Simulation summary

Compound; Space group; Case; Method; Remark; Calculated band gap [eV]; expt.
rhombohedral Y₃Sc₂; R3̄m; (112̄0) slab, t_film = 3.4 Å; HSE; -; 0.00; -
tetragonal Pt₂Ag; I4₁/amd; -; HSE; -; 0.00; -
rhombohedral Na₅HCl₄; R3̄m; (112̄0) slab, t_film = 7.8 Å; HSE; -; 4.19; -
rhombohedral CoCuSn₆; R3̄; (101̄0) slab, t_film = 8.8 Å; HSE; -; 0.00; -
Pb₂RuBiO₆; -; (001) surface slab, ~8 Å thick, indexed on the ordered crystal's axes, outermost Pb replaced by Ba; GGA-PBEsol; doubtful: the gap is so narrow that the bands may be crossed or inverted; 0.06; -
cubic PtBiSb; P2₁3; -; HSE; -; 0.00; -
orthorhombic Cd₃SnS₂Se₂; Pmm2; -; HSE; -; 0.00; -
monoclinic Cs₂SnHg₂Te₄; C2/m; -; HISS+SOC; -; 0.89; -
tetragonal SrCa₅Zn₄; P4/mmm; (110) slab, t_film = 7.8 Å; HSE; -; 0.00; -
tetragonal Au₈Sn; I4/mmm; (110) slab, t_film = 12.5 Å; HSE; -; 0.00; -
monoclinic MnIr₂Ga₄; C2/m; -; HSE; -; 0.00; -
hexagonal ScAl₂; P6₃/mmc; (101̄0) slab, t_film = 13.8 Å; HSE; -; 0.00; bulk ScAl2 (C15 (Cu2Mg type), Fd-3m): band gap = 0 eV (a metal, no gap)